Simulation summary

Formula & Symmetry & Case & Theory & Mean distance to the nearest neighbour [Å] & Height between the outermost atoms [Å] & Lattice constant a [Å] & Lattice constant b [Å] \\
\hline
MgMoO₆Te & #18 & sheet, thickness 1 layer & r²SCAN+rVV10 & 1.840 & 7.553 & 4.988 & 5.275 \\